The (111) facet of Cu3Au-type AuAg<sub>3</sub> (4.7 Å thin film) was studied in GGA-PBE (remark: doubtful), where its average DOS within approximately ±0.2 eV of the Fermi level equals 0.272 states/eV per atom.
Within GGA-PBE, Al<sub>2</sub>CuNi in Cm, No. 8 is found to have an average DOS within approximately ±0.2 eV of the Fermi level of 0.240 states/eV per atom and a mean magnitude of the group velocity on the Fermi surface of 8.149 10⁵ m/s.
The (010) facet of ordered W<sub>0.5</sub>Mo<sub>0.5</sub> in Cmmm, No. 65 (8.9 Å thin film) was studied in vdW-DF, where its average DOS within approximately ±0.2 eV of the Fermi level equals 0.874 states/eV per atom.
Within GGA-PBEsol, the (001) facet of iron in Fm-3m, No. 225 (10.2 Å thin film) is found to have an average DOS within approximately ±0.2 eV of the Fermi level of 1.250 states/eV per atom and a spin polarization around the Fermi energy of 3.12 %.
The (110) facet of NiCoW<sub>2</sub> in Pmmm, No. 47 (6.4 Å thin film) was studied in GGA-PBEsol, where its average DOS within approximately ±0.2 eV of the Fermi level equals 1.105 states/eV per atom.
A (0001) film of Al (about 12 Å thick, with Ge for the outermost Al) was studied in GGA-PBE (remark: doubtful), where its average DOS within approximately ±0.2 eV of the Fermi level equals 0.409 states/eV per atom.
The (11-20) facet of TiBeB in P-6m2, No. 187 (8.2 Å thin film) was studied in GGA-PBEsol, where its average DOS within approximately ±0.2 eV of the Fermi level equals 0.570 states/eV per atom.
The (100) facet of Ni<sub>3</sub>Pt<sub>2</sub> in C2/m, No. 12 (11.2 Å thin film) was studied in GGA-PBE, where its average DOS within approximately ±0.2 eV of the Fermi level equals 1.581 states/eV per atom, its spin polarization around the Fermi energy equals -68.87 % and its maximum site-projected spin moment equals 0.841 Bohr magnetons.